According to DFT (LDA), TiTa3Si2 (space group Fmm2) has a N(E) within ~0.2 eV of EF of 0.628 states/eV per atom.
According to PBEsol+SOC, CoMn3Ni4 (space group P4/mmm) (remark: not the ground state) has a N(E) within ~0.2 eV of EF of 1.346 states/eV per atom, a largest local magnetic moment (spin contribution) of 1.731 μ_B and a max. abs. orbital moment on a single atom of 0.079 μ_B.
At the DFT-HSE06 level, HfW2N2 (space group Immm) shows a N(E) within ~0.2 eV of EF of 0.261 states/eV per atom.
According to optB88-vdW, Ti3Ir2CuGa2Al (space group Amm2) has a N(E) within ~0.2 eV of EF of 0.458 states/eV per atom.
According to DFT-r2SCAN, Fe3Si (space group Fm-3m) has a N(E) within ~0.2 eV of EF of 0.719 states/eV per atom, a Fermi velocity averaged over the Fermi surface of 4.089 10⁵ m/s, a DOS spin polarization near EF of -43.01 % and a largest local magnetic moment (spin contribution) of 2.659 μ_B. When it is measured, the ordered moment is 2.2 μB (D0_3 (AlFe3 type), for Fe, 0 K, C site).
According to optB88-vdW, AuF2 (space group Cmce) (+2% uniaxial strain along [001]) has a N(E) within ~0.2 eV of EF of 0.512 states/eV per atom, a strain energy Es of 0.305 meV per atom and an applied uniaxial stress (σ > 0 for tension) of 0.408 GPa.
At the optB88-vdW level, CaLaAuNi (space group Amm2) shows a N(E) within ~0.2 eV of EF of 0.720 states/eV per atom and a Fermi velocity averaged over the Fermi surface of 3.832 10⁵ m/s.
At the MS-PBEl level, PdPtSe2 (space group Pmmm) shows a N(E) within ~0.2 eV of EF of 0.145 states/eV per atom.
At the DFT-PBEsol level, ordered Ga0.6In0.4Bi (space group I-4m2) (biaxial ε∥ = +2.4%, (100) plane) shows a N(E) within ~0.2 eV of EF of 0.143 states/eV per atom, a strain energy Es of 7.795 meV per atom and an avg. in-plane stress (+ = tension) of 1.474 GPa.
At the DFT-PBEsol level, Sr3PdAs4 (space group Immm) (+2.4% biaxial strain in the (001) plane) shows a N(E) within ~0.2 eV of EF of 0.282 states/eV per atom, a strain energy Es of 8.007 meV per atom and an avg. in-plane stress (+ = tension) of 2.004 GPa.
At the HISS level, MoRh2Zn (space group P4/mmm) shows a N(E) within ~0.2 eV of EF of 0.426 states/eV per atom, a Fermi velocity averaged over the Fermi surface of 7.226 10⁵ m/s, an isotropic shear modulus μ (Hill approximation) of 124.7 GPa, a Young's modulus (Voigt–Reuss–Hill average) of 320.5 GPa, a C11 of 452.9 GPa and a C12 of 129.7 GPa.
At the LDA (VWN) level, Pd2CuZn (space group C2/m) shows a N(E) within ~0.2 eV of EF of 0.435 states/eV per atom and a Fermi velocity averaged over the Fermi surface of 6.727 10⁵ m/s.
At the DFT-HSE06 level, HfRhPdAg (space group Pmmm) shows a N(E) within ~0.2 eV of EF of 0.139 states/eV per atom, an isotropic shear modulus μ (Hill approximation) of 79.25 GPa, a Young's modulus (Voigt–Reuss–Hill average) of 207.4 GPa, a Voigt-Reuss-Hill Poisson ratio ν_VRH of 0.308, a vL (polycrystal) of 4.726 km/s and a transverse sound velocity vt of the polycrystalline aggregate of 2.488 km/s.
At the revTPSS level, TiRu6Rh (space group Fm-3m) shows a N(E) within ~0.2 eV of EF of 0.995 states/eV per atom.
According to WC, Ti3Ir2NiAl3 (space group P-62m) has a N(E) within ~0.2 eV of EF of 0.377 states/eV per atom.
According to BLYP, PdIn2 (space group I4/mcm) (remark: doubtful) has a N(E) within ~0.2 eV of EF of 0.433 states/eV per atom.
At the LDA (VWN) level, C54 TiGe2 (space group Fddd) shows a N(E) within ~0.2 eV of EF of 0.372 states/eV per atom.
At the DFT-r2SCAN level, HfNb2Mo3 (space group Amm2) shows a N(E) within ~0.2 eV of EF of 0.860 states/eV per atom, a direction-averaged ωp of 6.499 eV and a ρ0λ averaged over transport directions of 7.194 10⁻¹⁶ Ω m².
At the mBEEF level, PtNi2Si4 (space group R-3m) shows a N(E) within ~0.2 eV of EF of 0.256 states/eV per atom.
At the DFT-PBEsol level, ordered Ta0.75Nb0.25Rh (space group I4/mmm) shows a N(E) within ~0.2 eV of EF of 0.767 states/eV per atom, an isotropic shear modulus μ (Hill approximation) of 95.21 GPa, a Young's modulus (Voigt–Reuss–Hill average) of 254.3 GPa, a C11 of 421.9 GPa, a C12 of 145.0 GPa and a C13 of 189.5 GPa.
According to DFT-r2SCAN, ordered Hf1.5Ti0.5Pd (space group P4mm) ((001)-plane biaxial strain: -2.4%, cell clamped out of plane) has a N(E) within ~0.2 eV of EF of 0.614 states/eV per atom, a strain energy Es of 22.28 meV per atom and an avg. in-plane stress (+ = tension) of -8.535 GPa.
At the r2SCAN+SOC level, PtAg3 (space group Pm-3m) (biaxial ε∥ = +2%, (111) plane) shows a N(E) within ~0.2 eV of EF of 0.292 states/eV per atom, a strain energy Es of 8.175 meV per atom and an avg. in-plane stress (+ = tension) of 3.751 GPa.
According to vdW-DF3-opt1, Ta4Cr (space group R-3m) has a N(E) within ~0.2 eV of EF of 1.145 states/eV per atom.
At the DFT (LDA) level, ordered Ge0.75Sn0.25 (space group R3m) shows a N(E) within ~0.2 eV of EF of 0.043 states/eV per atom.
At the DFT (LDA) level, NbO2At (space group Cmcm) shows a N(E) within ~0.2 eV of EF of 0.118 states/eV per atom.
According to DFT-HSE06, NbHfCN (space group I-4m2) has a N(E) within ~0.2 eV of EF of 0.221 states/eV per atom.
At the AM05+SOC level, L12 AlCu3 shows a N(E) within ~0.2 eV of EF of 0.299 states/eV per atom.
According to DFT-HSE06, TiVP (space group Pmmn) has a N(E) within ~0.2 eV of EF of 0.421 states/eV per atom.
At the DFT (LDA) level, HfCuZn (space group P-6m2) shows a N(E) within ~0.2 eV of EF of 0.593 states/eV per atom and a Fermi velocity averaged over the Fermi surface of 4.919 10⁵ m/s.
At the DFT-HSE06 level, TaNb2 (space group Cmmm) shows a N(E) within ~0.2 eV of EF of 1.160 states/eV per atom.
At the DFT-HSE06 level, ordered Zr1.5Ti1.5C2 (space group C2) shows a N(E) within ~0.2 eV of EF of 0.428 states/eV per atom.
At the DFT (LDA) level, Au5Sn2 (space group P4/mmm) shows a N(E) within ~0.2 eV of EF of 0.281 states/eV per atom.